First-principles data

| Compound | Symmetry | Theory | V/N [Å^3/atom] |
|---|---|---|---|
| Ta4Al3 | P6/mmm | PBEsol | 16.3 |